Computed values

Within one-shot HSE06 on r²SCAN+rVV10 orbitals and geometries, an isolated slab with 6 metal-atom layers built from bulk ferroelectric Pca21 ZrO2 in the (001) orientation (polar axis ∥ c, H2O coverage of 3 per 27 Å² cell on each face, face signs from as-cut P) (remark: the same calculation in r2SCAN+rVV10 missed its lab check; the film left that phase as it relaxed, and what it became depends on the search; rough, as the bare film leaves this phase) is found to have a mean H2O uptake energy per molecule, relative to the adsorbate-free film (negative if downhill) of -1.043 eV.

an isolated slab with 8 metal-atom layers built from bulk ferroelectric Pca21 Hf0.5Zr0.5O2 in the (011) orientation (polar along c, Hf and Zr ordered in alternate layers, positive face with 3 adsorbed H2O minus 1 H⁺, negative face with 3 adsorbed H2O plus 1 H⁺, all per 37 Å²) was studied in r²SCAN+rVV10 (remark: not checked against measurements; rough, as the bare film leaves this phase), where its E_ads(H2O) per cell vs. the bare slab (negative = favourable) equals -8.202 eV.